## GeSiC<sub>2</sub> (P-4m2), pressurized to 5 GPa
r2SCAN results
change in volume: -2.256 %